Computed values

Calculations on CsLi$_2$In$_2$Sn$_2$ (R$\bar{3}$m) with r2SCAN meta-GGA yield a density of 4.89 g/cm³, an energy above competing phases of -21 meV/atom, a cohesive energy of 2.54 eV/atom and a states at Fermi level of 0.26 per eV per atom.
Calculations on Cu$_2$Ni$_5$O$_8$ (Immm) with r2SCAN meta-GGA yield a density of 6.42 g/cm³.
With r2SCAN meta-GGA, we obtain for Li$_5$Cl$_2$F$_3$ (P4/nmm) a density of 2.19 g/cm³ and a cohesive energy of 3.99 eV/atom.
With r2SCAN meta-GGA, we obtain for KY2Ti2O5S2 (P4/mmm) a density of 3.71 g/cm³, an energy above competing phases of 47 meV/atom, a cohesive energy of 6.24 eV/atom and a states at Fermi level of 0.21 per eV per atom.
Calculations on Sr2IrNbO6 (P21/c) with r2SCAN meta-GGA yield a density of 7.33 g/cm³, an energy above competing phases of 4 meV/atom and a cohesive energy of 6.04 eV/atom.
Calculations on C15 GdMg$_2$ with r2SCAN+rVV10 yield a density of 4.32 g/cm³, an energy above competing phases of -10 meV/atom, a cohesive energy of 2.75 eV/atom and a states at Fermi level of 0.75 per eV per atom.
With GGA-PBE, we obtain for Na$_3$MoO$_3$F$_3$ (R3) a density of 3.22 g/cm³, an energy above competing phases of -20 meV/atom and a cohesive energy of 4.68 eV/atom.
With r2SCAN+U, we obtain for SrLaScO$_4$ (Cmc2$_1$) a density of 5.40 g/cm³ and an energy above competing phases of 33 meV/atom.
With GGA-PBEsol, we obtain for Mn$_4$TaS$_8$ (R$\bar{3}$m) a density of 4.82 g/cm³ and a states at Fermi level of 0.40 per eV per atom.
With r2SCAN meta-GGA, we obtain for K$_2$Si$_4$S$_9$ (P1) a density of 2.25 g/cm³, an energy above competing phases of 65 meV/atom and a cohesive energy of 4.06 eV/atom.
Calculations on Mg(ClO$_4$)(O$_2$) (F222) with r2SCAN meta-GGA yield a density of 2.80 g/cm³, an energy above competing phases of 243 meV/atom and a cohesive energy of 3.06 eV/atom.
With r2SCAN+D4, we obtain for 1T-silicon ditelluride a density of 5.58 g/cm³, an energy above competing phases of 131 meV/atom and a states at Fermi level of 0.49 per eV per atom. Experiment gives SiTe2 (phase not stated) a density of 4.39 g/cm³.
Calculations on Rb$_2$MnSe$_2$ (Ibam) with r2SCAN+rVV10 yield a density of 3.96 g/cm³, an energy above competing phases of -36 meV/atom and a cohesive energy of 3.39 eV/atom.
With r2SCAN meta-GGA, we obtain for ScTiRu$_2$ (Fm$\bar{3}$m) a density of 8.03 g/cm³, an energy above competing phases of 23 meV/atom, a cohesive energy of 6.03 eV/atom and a states at Fermi level of 0.50 per eV per atom.
With r2SCAN meta-GGA, we obtain for U$_3$TiGe$_5$ (P6$_3$/mcm) a density of 10.23 g/cm³, an energy above competing phases of -68 meV/atom, a cohesive energy of 5.04 eV/atom and a states at Fermi level of 0.88 per eV per atom.
With r2SCAN meta-GGA, we obtain for Pb$_2$BiO$_2$(AsO$_4$) (Cmc2$_1$) a density of 7.98 g/cm³ and a cohesive energy of 4.17 eV/atom.
With r2SCAN meta-GGA, we obtain for NaInSn (Pnma) a density of 5.06 g/cm³, a cohesive energy of 2.49 eV/atom and a states at Fermi level of 0.21 per eV per atom.
With r2SCAN meta-GGA, we obtain for TlPaWO6 (Ima2) a density of 7.29 g/cm³, an energy above competing phases of 54 meV/atom and a cohesive energy of 6.38 eV/atom.
With r2SCAN meta-GGA, we obtain for LaNi3Cu2Ge3 (Cmcm) a density of 7.94 g/cm³, an energy above competing phases of 19 meV/atom, a cohesive energy of 4.58 eV/atom and a states at Fermi level of 0.44 per eV per atom.
Calculations on KLiSi2O5 (P21) with GGA-PBE yield a density of 2.45 g/cm³, an energy above competing phases of -14 meV/atom and a cohesive energy of 5.61 eV/atom.
With r2SCAN meta-GGA, we obtain for Rb4Ti4Si3O16 (R3m) a density of 3.14 g/cm³, an energy above competing phases of 20 meV/atom and a cohesive energy of 5.98 eV/atom.
With r2SCAN meta-GGA, we obtain for GdRu5Si3 (P4/nmm) a density of 9.05 g/cm³, an energy above competing phases of 104 meV/atom, a cohesive energy of 6.07 eV/atom and a states at Fermi level of 0.42 per eV per atom.
With GGA-PBE, we obtain for Be$_4$BO$_4$N (Cmc2$_1$) a density of 3.06 g/cm³ and a cohesive energy of 6.26 eV/atom.
Calculations on TaFeRu2 (Fm-3m) with GGA-PBE yield a density of 12.38 g/cm³, an energy above competing phases of 2 meV/atom, a cohesive energy of 6.82 eV/atom and a states at Fermi level of 0.47 per eV per atom.
Calculations on Cr$_2$VO$_3$(OH)$_3$ (Cm) with r2SCAN+U+rVV10 yield a density of 4.00 g/cm³ and an energy above competing phases of 31 meV/atom.
With r2SCAN meta-GGA, we obtain for FeSnF$_6$ (R$\bar{3}$) a density of 4.37 g/cm³, an energy above competing phases of 6 meV/atom and a cohesive energy of 4.25 eV/atom.
Calculations on LiVN$_2$ (Pna2$_1$) with r2SCAN meta-GGA yield a density of 3.18 g/cm³, an energy above competing phases of -1 meV/atom and a cohesive energy of 4.97 eV/atom.
With r2SCAN meta-GGA, we obtain for Na$_2$Ta$_3$Se$_9$ (Imm2) a density of 5.89 g/cm³, a cohesive energy of 4.38 eV/atom and a states at Fermi level of 0.17 per eV per atom.
Calculations on Mn$_2$FeWO$_6$ (P1) with r2SCAN+U yield a density of 6.53 g/cm³ and an energy above competing phases of 33 meV/atom.
Calculations on Pt$_2$B (Fm$\bar{3}$m) with r2SCAN meta-GGA yield a density of 17.17 g/cm³, an energy above competing phases of 55 meV/atom, a cohesive energy of 6.08 eV/atom and a states at Fermi level of 0.24 per eV per atom.
Calculations on Ta$_4$BeSi (P4/nbm) with GGA-PBE yield a density of 13.53 g/cm³, a cohesive energy of 7.26 eV/atom and a states at Fermi level of 0.51 per eV per atom.
With r2SCAN meta-GGA, we obtain for SrMgN$_2$ (P6$_3$/mmc) a density of 4.25 g/cm³ and a cohesive energy of 3.72 eV/atom.